Simulation summary

| compound | symmetry | functional | ΔHf [eV/atom] |
|---|---|---|---|
| Si2Ge3C | #8 | r2SCAN | 0.21 |
| InSiO3 | P-31m | HSE06 | -2.04 |